Crystal & System & Theory & Remark & Decadic logarithm of the reactive sticking coefficient at 300 °C in the absence of blocking by the layer \\
\hline
bond cleavage in MoF$_6$* forming MoF$_5$* + F* on Si-terminated tetragonal MoSi$_2$(112) after preadsorption of 7.3 F atoms nm⁻² & surface cell area 1.24 nm² & harmonic transition-state theory on rev-vdW-DF2 & this method missed its lab check on clean surfaces' barriers; the surface itself rearranges; the layer rearranges into a higher form than its reference, and a lower one may exist; may include a further rebuilding of the surface; any barrier to entering the layer is left out; the saddle is mainly another motion than the bond's breaking; may be too fast, as any rise to the separated fragments isn't counted & 0.0 \\
reaction HI* → H* + I* on Mo(110) precovered with 1.1 PhMe per nm² & surface cell area 1.75 nm² & harmonic transition-state theory on RPBE//rev-vdW-DF2 & any barrier to entering the layer is left out & -0.8 \\